Calculated properties

According to HSE06 + SOC, holes in K2SnO2 in P212121 has a Seebeck coefficient at 900 K (doping 1e+18 per cm³) of 710 μV/K, a Seebeck coefficient at 900 K (doping 1e+19 per cm³) of 512 μV/K, a Seebeck coefficient at 900 K (doping 1e+20 per cm³) of 316 μV/K and a Seebeck coefficient at 900 K (doping 1e+21 per cm³) of 132 μV/K.